Calculated properties

r²SCAN gives Cu$_{11}$Sb$_{3}$ (No. 38) a total magnetic moment per atom of 0.00 μB/atom. r²SCAN+rVV10 predicts that In3SnI5 (P-3m1) has a total magnetic moment per atom of 0.00 μB/atom. optB86b-vdW gives KAs4O6I (P6/mmm) a total magnetic moment per atom of 0.00 μB/atom. r²SCAN predicts that La2Pd2In (P4/mbm) has a total magnetic moment per atom of 0.00 μB/atom. r²SCAN predicts that orthorhombic strontium tin oxide (No. 62) has a total magnetic moment per atom of 0.00 μB/atom. r²SCAN predicts that SmCuO2 (R-3m) (remark: 4f moments left out) has a total magnetic moment per atom of 0.00 μB/atom. r²SCAN predicts that CsCl-type TmMg (remark: 4f moments left out) has a total magnetic moment per atom of 0.00 μB/atom. r²SCAN+rVV10 gives CsCu2NbTe4 (Pma2) a total magnetic moment per atom of 0.00 μB/atom. r²SCAN gives Cd$_{3}$In$_{2}$O$_{6}$ (No. 12) a total magnetic moment per atom of 0.00 μB/atom. HSE06 predicts that CaMg$_{2}$F$_{6}$ (No. 162) has a total magnetic moment per atom of 0.00 μB/atom. r²SCAN gives TlZrTe2 (P3m1) a total magnetic moment per atom of 0.00 μB/atom. r²SCAN gives LaPt$_{2}$Sn$_{2}$ (No. 129) a total magnetic moment per atom of 0.00 μB/atom. r²SCAN+rVV10 gives CaMg$_{2}$Sb$_{2}$ (No. 164) a total magnetic moment per atom of 0.00 μB/atom. r²SCAN predicts that ditin trioxide (No. 84) has a total magnetic moment per atom of 0.00 μB/atom. r²SCAN gives Ag$_{6}$TlPo$_{4}$ (No. 139) a total magnetic moment per atom of 0.00 μB/atom. r²SCAN predicts that PbZrMo$_{2}$S$_{6}$ (No. 176) has a total magnetic moment per atom of 0.00 μB/atom. r²SCAN predicts that americium(II) oxide (No. 186) has a total magnetic moment per atom of 3.47 μB/atom. r²SCAN+rVV10 gives Ba$_{4}$Ge$_{4}$H (No. 25) a total magnetic moment per atom of 0.00 μB/atom. r²SCAN predicts that Ag$_{2}$ZrF$_{6}$ (No. 31) has a total magnetic moment per atom of 0.00 μB/atom. r²SCAN predicts that Na$_{2}$BaMgV$_{2}$O$_{8}$ (No. 164) has a total magnetic moment per atom of 0.00 μB/atom. r²SCAN+rVV10 predicts that WMo$_{2}$S$_{6}$ (No. 63) has a total magnetic moment per atom of 0.00 μB/atom. r²SCAN predicts that SrScSn (No. 139) has a total magnetic moment per atom of 0.00 μB/atom. r²SCAN+rVV10 predicts that yttrium monoaluminate (No. 167) has a total magnetic moment per atom of 0.00 μB/atom. r²SCAN predicts that Sr$_{2}$Ru$_{2}$Al (No. 64) has a total magnetic moment per atom of 0.00 μB/atom.